Calculated properties

r²SCAN gives monoclinic AgAlSeS (Cc) an electron mass (at 16° from the normal to the bc plane) of 0.20 m_e, an electron mass (along b) of 0.22 m_e and an electron mass (at 16° from c) of 0.22 m_e.
HSE gives monoclinic Pb2V5O12 (P2/c) a calculated least direct gap of 3.35 eV and a calculated band gap with spin-orbit coupling of 3.31 eV.
r²SCAN gives Ta3Nb4Rh (P4/mmm) a mean Bader basin volume (Ta) of 18.3 Å³, a mean Bader basin volume (Nb) of 16.3 Å³ and a mean Bader basin volume (Rh) of 19.5 Å³.
r²SCAN gives tetragonal LaPt2Ag2 (I4/mmm) a mean interband ε2 from 800 to 2500 nm of 22.